Calculated properties

crystal & symmetry & functional & average LO phonon energy [meV] \\
\hline
AgBiOSe & P4/nmm & DFT (r2SCAN) & 26 \\